Calculated properties

Crystal  Case  Method  Remark  Reactant adsorption energy (negative if bound) [eV]  Reaction energy ΔE, separated reactants → separated products [eV]  Reaction energy ΔE, separated reactants → adsorbed products (before desorption) [eV]  ΔE_des of the gaseous product [eV]
α-cristobalite SiO2(101) with 4.9 single silanols per nm²  reaction O-Co(C5H5)* + H2O2 → O-Co(OOH)* + CpH (co-reactant's ligand exchange; following O-H* + CoCp2 → O-Co(C5H5)* + CpH; the grafted Co is bonded to one O and one OH of the surface), 1.63 nm² cell  HSE06-D3(BJ)//r²SCAN+rVV10  not checked against measurements; the reference surface isn't in its lowest form; the reference surface relaxed to a lower form; the surface rearranged as it relaxed  -0.50  0.48  -0.35  0.83